First-principles data

[r2SCAN+rVV10] MgCp2 adsorbed on bare C54-TiSi2(001), molecularly adsorbed at 0.64 per nm² (remark: partly dissociated, with a bond stretched by over 18%; the thin slab distorts; the surface is metastable, as it has a lower form): largest change in C-H bond length on adsorption = 0.015 Å